PBEsol ΔSCF on r2SCAN+rVV10 geometries gives an I atom (bonded to 3 W of the surface; one of 4 alike) of reacted SiI4 (split into Si (on W) and 4 × I (on W)) on bare W(110) (coverage 0.88 per nm²) (remark: not checked against measurements; other products may be lower) a BE(I 3d5/2) + Φ(adsorbate-free surface) − BE(I 3d5/2, I bonded to Si in SiI4 gas) of -1.43 eV.